Mo1 N2 Ti1 (P3̄m1) was studied in DFT (r2SCAN), where its volume equals 9.8 Å³/atom.
Within DFT-PBE, Pt2 Se4 Te2 Ti1 (C2/m) (remark: doubtful: it includes the strain energy of another functional's geometry) is found to have an energy of formation of -0.47 eV/atom.
cubic perovskite rubidium trifluoromanganate (under biaxial strain of +2.4% in the (001) plane) was studied in DFT-PBE, where its largest spin moment on one atom equals 4.416 μB, its energy relative to the unstrained cell equals 4.952 meV/atom and its mean in-plane stress, positive in tension equals 2.321 GPa.
Within GLLB-SC, Al1 Ga2 O6 Sc1 (Cm) is found to have a mean electron mass of 0.39 m_e.
Within DFT-PBE, Ca1 O6 Pb1 Ti1 Zr1 (F4̄3m) is found to have a mean electron mass of 0.68 m_e.
Within PET-OMAD-S (machine-learned potential), B1 Cl1 Li4 N2 (P4/mmm) is found to have a lowest optical phonon at the zone centre (negative if imaginary) of 173.8 cm⁻¹.
Within DFT (r2SCAN), Ge1 Re1 Ti1 (P6̄2m) (+1% uniaxial strain parallel to [112̄0]) is found to have a lattice constant a of 6.902 Å, a lattice constant c of 3.264 Å, a density of 11.27 g/cm³, a mean distance to the nearest neighbour of 2.553 Å, a shortest distance from Re to its first shell of neighbours of 2.459 Å and a longest distance from Re to its first shell of neighbours of 2.582 Å.
Within rigid-ion Morse (force field), Mg2ZnO3 (P-3m1) (-1.6% biaxial strain in the (0001) plane) is found to have a volume of 9.2 Å³/atom.
La1 N1 O1 Zn1 (P4/nmm) was studied in SevenNet-0+D3(BJ) (machine-learned potential), where its volume equals 14.4 Å³/atom.
antiperovskite Sc₃InC was studied in PET-MAD-S 1.6 (machine-learned potential), where its shear modulus (Hill average) equals 81.64 GPa, its Young's modulus (Hill average) equals 191.5 GPa, its elastic constant C11 equals 212.1 GPa, its elastic constant C12 equals 40.23 GPa, its elastic constant C44 equals 78.89 GPa and its Poisson's ratio (Hill average) equals 0.173.
Within MACE-MPA-0+D3(BJ) (machine-learned potential), ordered Hf₀.₅Zr₀.₅O₂ (P4̄m2) (under biaxial strain of +1.2% in the (001) plane) is found to have a lowest optical phonon at the zone centre (negative if imaginary) of 25.87 cm⁻¹.
K2 O6 Ta1 V1 (P4/mmm) was studied in DFT-PBE, where its shear modulus (Hill average) equals 120.2 GPa, its Young's modulus (Hill average) equals 294.2 GPa, its elastic constant C11 equals 372.2 GPa, its elastic constant C12 equals 78.90 GPa, its elastic constant C13 equals 80.63 GPa and its elastic constant C33 equals 372.8 GPa.
Within DFT (r2SCAN), PtAu (P-6m2) is found to have a longitudinal speed of sound in a polycrystal of 3.697 km/s, a transverse speed of sound in a polycrystal of 1.553 km/s and an elastic Debye temperature of 205.7 K.
Li₂CO₃ (dilithium carbonate) (C2/c) was studied in PBEsol+D3(BJ) (remark: doubtful: it relaxed to a cell whose proportions differ from the given one's by over 8%), where its hole mass (harmonic mean over directions) equals 3.323 m_e.
Within PET-OMAD-S (machine-learned potential), GaAlN2 (P3m1) (P3m1 order with 50% unlike pairs) is found to have a volume of 10.9 Å³/atom.
Experiment gives unstrained BaZrO3 (Pm-3m) an electronic permittivity of 4. Within DFT (LDA), cubic perovskite barium zirconium oxide (+1.6% uniaxial strain parallel to [111]) is found to have a lowest optical phonon at the zone centre (negative if imaginary) of 89.70 cm⁻¹ and a mean electronic relative permittivity of 4.930.
Within DFT-PBEsol, Ca2Ni6P5 (I4/mmm) is found to have a calculated band gap of 0.00 eV.
Within DFT-PBE, Cd1 Mg1 S1 Te1 (P3m1) (under biaxial strain of +1% in the (0001) plane) is found to have an energy relative to the unstrained cell of 1.112 meV/atom and a mean in-plane stress, positive in tension of 0.685 GPa.
Cu3 Mo1 (P6̄m2) was studied in DFT-PBEsol, where its energy of formation equals 0.20 eV/atom.
Within DFT (r2SCAN), ordered Sn₀.₅Ge₀.₅ (I4̄m2) is found to have a density of 5.506 g/cm³, a mean distance to the nearest neighbour of 2.620 Å, a lattice constant a of 4.327 Å, a lattice constant c of 18.49 Å and a mean distance from the Sn site to its 4 nearest neighbours of 2.739 Å.
Within DFT-PBE, Al1 Cu1 (P6̄m2) (at the lattice parameters of TiCu) is found to have a density of states within about 0.2 eV of the Fermi level of 0.296 states/eV per atom and a mean Fermi velocity of 9.344 10⁵ m/s.
SiGe3 (Cm) was studied in HSEsol, where its calculated smallest direct gap equals 1.038 eV.
Within EAM (force field), Al2 Cu1 Ti1 (R3m) is found to have a lowest optical phonon at the zone centre (negative if imaginary) of 85.86 cm⁻¹.
Pb5 S4 Se2 Sn1 (C2/m) (+1.5% uniaxial strain parallel to [010]) was studied in DFT (r2SCAN), where its calculated band gap equals 0.43 eV.